Calculated properties

r2SCAN meta-GGA gives Gd2Mn3Sb4S12 (P-1) an average QTAIM charge of Gd of 1.94 e, an average QTAIM charge of Mn of 1.27 e, an average QTAIM charge of Sb of 1.29 e and an average QTAIM charge of S of -1.07 e. r2SCAN+rVV10 predicts that RbNaIn2I8 (P-3) has an average QTAIM charge of Rb of 0.89 e, an average QTAIM charge of Na of 0.86 e, an average QTAIM charge of In of 1.15 e and an average QTAIM charge of I of -0.51 e.